Simulation summary

Task: estimate the DFT (PBEsol) result for ErHf$_2$Zr [Pmm2].
Answer: formation enthalpy 0.0 eV/atom

Q: What does HSE06@PBE give for InAlN$_2$ [P4/mmm]?
A: The calculated VBM–CBM gap is 2.4 eV.
In experiments on Al0.5In0.5N (alloy, wurtzite, P63mc), the optical gap is 2.56 eV (film, sputtered on sapphire, degenerate n-type 10^20-10^21 cm-3, Burstein-Moss shifted).